HSE predicts that Ca-Si co-doped wurtzite AlN with 12.5% Ca and 12.5% Si on the cation sites (cell and ions relaxed to zero stress, single Al36Ca6Si6N48 SQS cell) has a longitudinal acoustic velocity along c (open circuit) of 10.22 km/s.
r2SCAN+rVV10 predicts that wz-AlN with a cation-site Gd concentration of 16.7% ((0001) film, ε_xx = ε_yy = -1%, single SQS cell (Al40Gd8N48)) (remark: not checked against measurements) has a longitudinal acoustic velocity along c (open circuit) of 8.60 km/s.
r2SCAN+rVV10 gives Ca-Hf co-doped wurtzite AlN with 8.33% Ca and 8.33% Hf on the cation sites ((0001) film, ε_xx = ε_yy = +1%, single SQS cell (Al40Ca4Hf4N48)) (remark: not checked against measurements) a longitudinal acoustic velocity along c (open circuit) of 8.73 km/s.
DFT-LDA gives Zn-Sn co-doped wurtzite GaN with 16.7% Zn and 16.7% Sn on the cation sites (cell and ions relaxed to zero stress, single Ga32Zn8Sn8N48 SQS cell) (remark: not checked against measurements; the gap is narrow, which makes responses unsure) a longitudinal acoustic velocity along c (open circuit) of 7.44 km/s.
GGA-PBEsol predicts that wz-ZnO with a cation-site Ca concentration of 25% ((0001) film, ε_xx = ε_yy = -1%, single SQS cell (Zn36Ca12O48)) (remark: not checked against measurements) has a longitudinal acoustic velocity along c (open circuit) of 5.97 km/s.
r2SCAN+rVV10 predicts that wurtzite AlN with Ga on 12.5% of the cation sites and Lu on 12.5% of the cation sites (stress-free, one quasi-random Al36Ga6Lu6N48 cell) has a longitudinal acoustic velocity along c (open circuit) of 8.41 km/s.
HSE gives wurtzite GaN with Be on 2.08% of the cation sites and O on 2.08% of the anion sites (stress-free, one quasi-random Ga47BeN47O cell) (remark: not checked against measurements) a longitudinal acoustic velocity along c (open circuit) of 8.18 km/s.
HSE predicts that wurtzite GaN with Sr on 8.33% of the cation sites and Si on 8.33% of the cation sites (stress-free, one quasi-random Ga40Sr4Si4N48 cell) (remark: not checked against measurements) has a longitudinal acoustic velocity along c (open circuit) of 7.62 km/s.
GGA-PBEsol gives wz-Al0.67Sc0.33N with a cation-site B concentration of 8.33% ((0001) film, ε_xx = ε_yy = +3%, single SQS cell (Al28Sc16B4N48)) (remark: not checked against measurements) a longitudinal acoustic velocity along c (open circuit) of 7.69 km/s.
r2SCAN+rVV10 predicts that wz-GaN with a cation-site Sc concentration of 50% ((0001) film, ε_xx = ε_yy = -1%, single SQS cell (Ga24Sc24N48)) (remark: not checked against measurements) has a longitudinal acoustic velocity along c (open circuit) of 6.75 km/s.
DFT-LDA predicts that wz-ZnO with a cation-site Sr concentration of 33.3% (cell and ions relaxed to zero stress, single Zn32Sr16O48 SQS cell) (remark: not checked against measurements; linear only in small strains) has a longitudinal acoustic velocity along c (open circuit) of 4.96 km/s.
GGA-PBEsol predicts that wz-Al0.75Sc0.25N with a cation-site La concentration of 16.7% (cell and ions relaxed to zero stress, single Al28Sc12La8N48 SQS cell) has a longitudinal acoustic velocity along c (open circuit) of 7.34 km/s.
r2SCAN+rVV10 predicts that wz-Al0.83Sc0.17N with a cation-site La concentration of 12.5% (cell and ions relaxed to zero stress, single Al34Sc8La6N48 SQS cell) has a longitudinal acoustic velocity along c (open circuit) of 8.22 km/s.
GGA-PBEsol predicts that wz-GaN with a cation-site Gd concentration of 16.7% ((0001) film, ε_xx = ε_yy = -1%, single SQS cell (Ga40Gd8N48)) (remark: not checked against measurements) has a longitudinal acoustic velocity along c (open circuit) of 6.65 km/s.
DFT-LDA predicts that wz-AlN with a cation-site Sc concentration of 16.7% ((0001) film, ε_xx = ε_yy = 0%, single SQS cell (Al40Sc8N48)) (remark: not checked against measurements) has a longitudinal acoustic velocity along c (open circuit) of 9.63 km/s.
HSE gives cation-deficient wurtzite GaN with 2.08% of cation sites vacant to compensate Zr on 6.25% of cation sites (cell and ions relaxed to zero stress, single Ga44Zr3N48 SQS cell) (remark: not checked against measurements) a longitudinal acoustic velocity along c (open circuit) of 7.72 km/s.
r2SCAN+rVV10 gives wurtzite GaN with Sc on 20.8% of the cation sites (stress-free, one quasi-random Ga38Sc10N48 cell) (remark: not checked against measurements) a longitudinal acoustic velocity along c (open circuit) of 7.51 km/s.
HSE predicts that Ca-Ti co-doped wurtzite AlN with 8.33% Ca and 8.33% Ti on the cation sites (cell and ions relaxed to zero stress, single Al40Ca4Ti4N48 SQS cell) has a longitudinal acoustic velocity along c (open circuit) of 9.90 km/s.
r2SCAN+rVV10 predicts that wz-Al0.83Sc0.17N with a cation-site In concentration of 12.5% (cell and ions relaxed to zero stress, single Al34Sc8In6N48 SQS cell) has a longitudinal acoustic velocity along c (open circuit) of 8.87 km/s.
DFT-LDA predicts that wurtzite AlN with O on 12.5% of the anion sites and compensating vacancies on 4.17% of the cation sites (stress-free, Al46N42O6 cell) has a longitudinal acoustic velocity along c (open circuit) of 10.51 km/s.
r2SCAN+rVV10 gives wz-GaN with a cation-site Sb concentration of 16.7% (cell and ions relaxed to zero stress, single Ga40Sb8N48 SQS cell) (remark: not checked against measurements; the gap is narrow, which makes responses unsure) a longitudinal acoustic velocity along c (open circuit) of 7.00 km/s.
GGA-PBEsol predicts that wz-AlN with a cation-site B concentration of 16.7% ((0001) film, ε_xx = ε_yy = +1%, single SQS cell (Al40B8N48)) (remark: not checked against measurements) has a longitudinal acoustic velocity along c (open circuit) of 10.86 km/s.
HSE predicts that wz-AlN with a cation-site Y concentration of 41.7% (cell and ions relaxed to zero stress, single Al28Y20N48 SQS cell) has a longitudinal acoustic velocity along c (open circuit) of 7.46 km/s.
GGA-PBEsol predicts that wurtzite Al0.75Sc0.25N with substitutional Ca on 6.25% of cations, charge-compensated by N vacancies on 2.08% of the N sublattice (cell and ions relaxed to zero stress, single Al33Sc12Ca3N47 SQS cell) has a longitudinal acoustic velocity along c (open circuit) of 8.54 km/s.
DFT-LDA predicts that wurtzite AlN with Nd on 33.3% of the cation sites (stress-free, one quasi-random Al32Nd16N48 cell) has a longitudinal acoustic velocity along c (open circuit) of 6.99 km/s.
r²SCAN gives Mg-Hf co-doped wurtzite AlN with 16.7% Mg and 16.7% Hf on the cation sites ((0001) film, ε_xx = ε_yy = -1%, single SQS cell (Al32Mg8Hf8N48)) (remark: not checked against measurements) a longitudinal acoustic velocity along c (open circuit) of 7.87 km/s.
DFT-LDA gives wz-GaN with a cation-site In concentration of 33.3% ((0001) film, ε_xx = ε_yy = 0%, single SQS cell (Ga32In16N48)) (remark: not checked against measurements) a longitudinal acoustic velocity along c (open circuit) of 7.18 km/s.
HSE predicts that wurtzite AlN with Y on 16.7% of the cation sites, with the dopants filling whole columns along c (stress-free, Al40Y8N48 cell) has a longitudinal acoustic velocity along c (open circuit) of 9.66 km/s.
r²SCAN predicts that wz-AlN with a cation-site Lu concentration of 33.3% ((0001) film, ε_xx = ε_yy = -3%, single SQS cell (Al32Lu16N48)) (remark: not checked against measurements) has a longitudinal acoustic velocity along c (open circuit) of 6.98 km/s.
HSE predicts that wz-GaN with a cation-site Y concentration of 50% (cell and ions relaxed to zero stress, single Ga24Y24N48 SQS cell) (remark: not checked against measurements) has a longitudinal acoustic velocity along c (open circuit) of 6.14 km/s.
r²SCAN gives wurtzite Al0.75Sc0.25N doped with O (6.25% of anion sites), charge-compensated by cation vacancies (2.08% of cation sites) ((0001) film, ε_xx = ε_yy = +3%, single SQS cell (Al35Sc12N45O3)) (remark: not checked against measurements) a longitudinal acoustic velocity along c (open circuit) of 8.77 km/s.
GGA-PBEsol predicts that In-Y co-doped wurtzite AlN with 8.33% In and 8.33% Y on the cation sites (cell and ions relaxed to zero stress, single Al40In4Y4N48 SQS cell) has a longitudinal acoustic velocity along c (open circuit) of 9.15 km/s.